DFT results

## BCl3 adsorbed on bare GaAs(110), coverage 0.74 per nm², intact
r²SCAN+rVV10 results
deformation energy of the surface: 0.44 eV
deformation energy of the adsorbate: 1.77 eV
interaction energy of the deformed adsorbate and surface: -3.29 eV
nonlocal dispersion term of the adsorption energy: -0.36 eV
zero-point energy change on adsorption: 0.00 eV
highest harmonic wavenumber of the adsorbate: 741 cm-1

## EtOH adsorbed on θ-TaN(0001), with a full layer of NH in the places of the next N, non-dissociative adsorption, θ = 1.12 nm⁻²
r²SCAN+rVV10 results
remark: an idealized termination
deformation energy of the surface: 0.05 eV
deformation energy of the adsorbate: 0.02 eV
interaction energy of the deformed adsorbate and surface: -0.55 eV
nonlocal dispersion term of the adsorption energy: -0.25 eV